The point defect B_i× in Rh7W (Fm-3m, cubic) (32-atom simulation cell) was studied in r²SCAN, where its average DOS within approximately ±0.4 eV of the Fermi level equals 1.023 states/eV per atom.
The (100) face of Al2AuZr2 (P4/mbm, tetragonal) (16.4 Å thick film) was studied in PBEsol, where its average DOS within approximately ±0.2 eV of the Fermi level equals 0.576 states/eV per atom.
Ag6CuLa4Ni (Fmm2, orthorhombic) was studied in r²SCAN, where its V/N equals 24 Å3/atom.
Bi2NiO6 (P42/mnm, tetragonal) was studied in LDA (remark: doubtful), where its maximum local spin moment equals 0.534 Bohr magnetons.
Within HSEsol, the (100) face of Co2SnZr2 (P4/mbm, tetragonal) (3.5 Å thick film) is found to have a theoretical electronic band gap of 0.0 eV.
ErGeSn (Cmcm, orthorhombic) was studied in r²SCAN+SOC, where its average DOS within approximately ±0.2 eV of the Fermi level equals 1.191 states/eV per atom, its maximum local spin moment equals 2.787 Bohr magnetons and its maximum absolute local orbital moment equals 1.076 Bohr magnetons.
The (010) face of PdZn5 (Cmmm, orthorhombic) (11.5 Å thick film) was studied in HSE06 (remark: doubtful), where its average DOS within approximately ±0.2 eV of the Fermi level equals 0.217 states/eV per atom.
Ga substituting for Al (5-fold site) in Ca2Pt4Al3Si (P-4m2) (1 in 12) was studied in HSE06, where its substitutional energy equals 0.3 eV.
The point defect Zn_Co (site 3 of 4) in Co7Rh3 (P-6m2, hexagonal) (14.3% Zn doping) was studied in PBEsol, where its average DOS within approximately ±0.4 eV of the Fermi level equals 1.093 states/eV per atom, its spin polarisation in the vicinity of the Fermi level equals -21.59 %, its total spin magnetic moment of the cell equals 11.49 Bohr magnetons and its maximum local spin moment equals 1.821 Bohr magnetons.
The (110) face of Ag8In2Sn (C2/m, monoclinic) (8.1 Å thick film) was studied in PET-MAD-S 1.6 (machine-learned potential), where its γ_surf equals 0.9 J m⁻².
The (110) face of Mg2PdSc2 (I4/mmm, tetragonal) (6.9 Å thick film) was studied in optB88-vdW (remark: doubtful: it includes the strain energy of another functional's geometry), where its γ_surf equals 1.2 J m⁻².
AlNi2 (Pnma, orthorhombic) was studied in HSE06, where its compression modulus equals 184 GPa.
The (100) face of Hf2In3Mg (Cmmm, orthorhombic) (4.2 Å thick film) was studied in HSE06, where its work function equals 3.9 eV.
Within TPSSh, BPSi2 (I-42d, tetragonal) is found to have a theoretical largest E_g near the Fermi energy of 0.868 eV and a theoretical occupied-unoccupied gap of 0.868 eV.
HfTi3Ni4Si4 (P-43m) was studied in PBEsol, where its compression modulus equals 169 GPa.
Au4InMgSc2 (R-3m, rhombohedral) was studied in AM05, where its average DOS within approximately ±0.2 eV of the Fermi level equals 0.477 states/eV per atom.